With optB88-vdW//rev-vdW-DF2, we obtain for CH3OH* on Ru(10-15) bearing 1.2 pre-adsorbed 1,3-cyclohexadiene (chd) molecules per nm² (1.69 nm² cell, chd: 1,3-cyclohexadiene) (remark: the same calculation in rev-vdW-DF2 missed its lab check on clean surfaces; the clean surface's cell may differ in width) a change in adsorption energy from the clean surface (positive if weaker) of 0.19 eV.